Simulation summary

| Formula | System | Theory | Remark | Height z (z = 0 at the top heavy atom of the adsorbate-free surface) [angstrom] |
|---|---|---|---|---|
| bare C54-TiSi2(001) | C atom (in C6O5W; bonded to O and W; C-O 1.15 Å, C-W 2.00 Å; one of 2 alike) of reacted W(CO)6 (split into C6O5W (on Si and Ti) and O (on Si and Ti)), coverage 0.64 per nm² | r²SCAN+rVV10 | the thin slab distorts; the surface is metastable, as it has a lower form; other products may be lower | 4.9 |
| clean monoclinic HfO2(-111) surface | F atom (bonded to Si; F-Si 1.58 Å) of intact adsorbed SiF4, coverage 0.76 per nm² | r²SCAN+rVV10 | at best metastable, as a reacted form is lower | 2.8 |